{"compound": "Ti5Ge0.75Ga2.25", "space_group": "No. 193", "system": "disordered solid solution", "method": "DFT (r2SCAN)", "mean magnitude of ms(Ti) inside atomic spheres [μ_B]": 0.19}
{"compound": "LaTi0.625Y0.375O3", "space_group": "No. 62", "system": "disordered solid solution", "method": "r2SCAN+U", "mean magnitude of ms(Ti) inside atomic spheres [μ_B]": 0.66}
{"compound": "Ti0.875V0.125O2", "space_group": "Pbca", "system": "random alloy", "method": "DFT (r2SCAN)", "mean magnitude of ms(V) inside atomic spheres [μ_B]": 0.73}
{"compound": "V0.25Fe1.75O3", "space_group": "R-3c", "system": "random alloy", "method": "r2SCAN+U", "mean magnitude of ms(Fe) inside atomic spheres [μ_B]": 3.88, "mean magnitude of ms(V) inside atomic spheres [μ_B]": 1.41}
{"compound": "Sr2V0.5Mn0.5O4", "space_group": "I4/mmm", "system": "random alloy", "method": "r2SCAN+U", "mean magnitude of ms(Mn) inside atomic spheres [μ_B]": 2.79, "mean magnitude of ms(V) inside atomic spheres [μ_B]": 0.49}
{"compound": "Ni1.5Zn1.5V2O8", "space_group": "No. 64", "system": "disordered solid solution", "method": "r2SCAN+U", "mean magnitude of ms(Ni) inside atomic spheres [μ_B]": 1.68}
{"compound": "Sr2Co0.5Ca0.5WO6", "space_group": "No. 2", "system": "disordered solid solution", "method": "r2SCAN+U", "mean magnitude of ms(Co) inside atomic spheres [μ_B]": 2.63}
{"compound": "MnIr0.75Rh0.25", "space_group": "P4/mmm", "system": "random alloy", "method": "DFT (r2SCAN)", "mean magnitude of ms(Mn) inside atomic spheres [μ_B]": 3.47}